First-principles data

formula, space group, functional, remark, bulk elastic modulus [GPa]
AlCo2NiPtSi, "I212121, no. 24", PET-OMat-S (machine-learned potential), -, 155
Sc3ZnO, Pm-3m, GGA-PBEsol, -, 110
Br4ClCs2ISn2, "Amm2, no. 38", GGA-PBEsol, -, 20
Ca3GaIn2, "Cmmm, no. 65", PET-MAD-S 1.6 (machine-learned potential), -, 37
Al3As5GaIn, "Imm2, no. 44", PET-OMAD-S (machine-learned potential), -, 64
Ca5Se4Te, "Immm, no. 71", HSE, -, 48
Pb4S5Sr, "Immm, no. 71", MACE-MPA-0 (machine-learned potential), -, 50
CaCuGaY, "F-43m, no. 216", GGA-PBEsol, -, 60
Al2SSeTe, "Cm, no. 8", GGA-PBEsol, -, 29
AgCl6CsFrTl, "F-43m, no. 216", GGA-PBEsol, -, 33
Au2Cl3HgI, "P1, no. 1", GGA-PBEsol, doubtful: it relaxed to a cell whose proportions differ from the given one's by over 8%, 6
Sr2Hf3O8, C2/m, GGA-PBEsol, -, 117
CdI4Ta, "C2/m, no. 12", rVV10, -, 15
Se2SnZn, "R3m, no. 160", PET-OMat-S+D3(BJ) (machine-learned potential), -, 28
BeCd2HgS4, "R3m, no. 160", GGA-PBEsol, -, 64
GeLaZn, "Imma, no. 74", MACE-MPA-0 (machine-learned potential), -, 62
Ru5Ta, "Cmmm, no. 65", GGA-PBEsol, -, 311
Al7Cu2, "P-31m, no. 162", GGA-PBEsol, -, 85
NiSbZr2, "Amm2, no. 38", MACE-MPA-0 (machine-learned potential), -, 124
SrPt3Zn2, P6/mmm, SevenNet-0 (machine-learned potential), -, 133
Hg5MgSe4Te2, "P3m1, no. 156", GGA-PBEsol, -, 46
AgAu2Cu, "Pmm2, no. 25", PET-OMAD-S (machine-learned potential), -, 146
CuGaGe, "F-43m, no. 216", HSE, -, 86
MgPbSe2Te2Zn2, "Cm, no. 8", r²SCAN, -, 30
Sn2SrTe3, "P-3m1, no. 164", PET-OMat-S (machine-learned potential), -, 36
SrYGa4, F-43m, GGA-PBEsol, -, 65
InAlBAs3, Cm, PET-OMAD-S (machine-learned potential), -, 75
AlCuSi2Sr, "I-4m2, no. 119", MACE-MPA-0 (machine-learned potential), -, 74
AlBi2Ga3P2, "P3m1, no. 156", GGA-PBEsol, -, 56
Al4Co5Si, "P4/mmm, no. 123", GGA-PBEsol, -, 200
Br5ClCs2Ru, "I4mm, no. 107", MACE-MPA-0 (machine-learned potential), -, 11
AgF2Na, "P63/mmc, no. 194", vdW-DF, -, 47